Calculated properties

r2SCAN+rVV10 run on Ag2ScTe3 (P21/m) finished: plasma frequency = 2.24 eV, rms Fermi velocity = 3.77 ×10⁵ m/s, resistivity times mean free path = 38.8 ×10⁻¹⁶ Ω m², lowest plasma frequency = 1.34 eV, highest plasma frequency = 3.29 eV, resistivity times mean free path along best axis = 18.6 ×10⁻¹⁶ Ω m²
r²SCAN run on NiRh2ZnC (P4/mmm) finished: plasma frequency = 2.21 eV, rms Fermi velocity = 4.40 ×10⁵ m/s, resistivity times mean free path = 47.5 ×10⁻¹⁶ Ω m², lowest plasma frequency = 2.04 eV, highest plasma frequency = 2.53 eV, resistivity times mean free path along best axis = 42.6 ×10⁻¹⁶ Ω m²
r²SCAN run on Sr2Ir4Ga3Sn (P-4m2) finished: plasma frequency = 4.16 eV, rms Fermi velocity = 5.70 ×10⁵ m/s, resistivity times mean free path = 16.6 ×10⁻¹⁶ Ω m², lowest plasma frequency = 2.79 eV, highest plasma frequency = 4.69 eV, resistivity times mean free path along best axis = 13.1 ×10⁻¹⁶ Ω m²
r2SCAN+U run on Ni15O16 (R-3m) finished: plasma frequency = 1.03 eV, rms Fermi velocity = 1.46 ×10⁵ m/s, resistivity times mean free path = 73.8 ×10⁻¹⁶ Ω m², lowest plasma frequency = 0.99 eV, highest plasma frequency = 1.09 eV, resistivity times mean free path along best axis = 64.4 ×10⁻¹⁶ Ω m²